First-principles data

formula & case & method & remark & electron affinity [eV] \\
\hline
SnSc$_2$Se$_4$ (tin scandium selenide) & freestanding sheet & DFT (PBE) & doubtful & 5.46 \\
BiSbSe$_2$Te & freestanding sheet, -2% biaxial strain in its plane & optB86b-vdW & - & 4.68 \\
GeSe & freestanding sheet, +1.5% biaxial strain in its plane & DFT (PBE) & - & 3.50 \\
ordered W$_{0.5}$Mo$_{0.5}$O$_3$ & freestanding sheet, +2% biaxial strain in its plane & r2SCAN meta-GGA & doubtful & 7.37 \\
ordered Cd$_{0.5}$Zn$_{0.5}$Br$_2$ & freestanding sheet, on the lattice of CdZnCl4 & PBE+U & - & 3.17 \\
ordered SnS$_{1.8}$Se$_{0.2}$ & freestanding sheet, +1% biaxial strain in its plane & HSE06@PBE & doubtful & 5.01 \\
PtSSe$_3$Zr & freestanding sheet, +1.5% biaxial strain in its plane & HSE06@PBE & doubtful & 4.64 \\
GeSb$_2$SeTe$_3$ & freestanding sheet, -0.5% biaxial strain in its plane & DFT (PBE) & doubtful & 4.07 \\